Simulation summary

Task: estimate the rev-vdW-DF2 result for α-SnS (Pnma).
Answer: density 5.09 g/cm³
As measured, SnS (Pnma) has a density of 5.08 g/cm³ (288 to 298 K).

Task: estimate the r²SCAN result for tetragonal MnCoSn4 (I422).
Answer: density 8.38 g/cm³, cohesive energy 3.44 eV/atom and states at Fermi level 0.26 per eV per atom

Task: estimate the r²SCAN result for NaUO2(BO3) (P63/mmc).
Answer: magnetic moment 0.00 μB per atom

Q: What does r2SCANh give for trigonal Cu2MgSe2 (P-3m1)?
A: The formation energy is -0.68 eV per atom.